Q: What does r2SCAN give for BaSrAgB2S6 [Cm]?
A: The near-Fermi-level density of states (DOS, window half-width ≈ 0.4 eV) is 0.131 states/eV per atom.

Task: estimate the r2SCAN result for a (0 1 0)-oriented monoclinic RbSb surface [P2_1/c] (thickness t = 17.9 Å).
Answer: E_surf 0.3 J/m²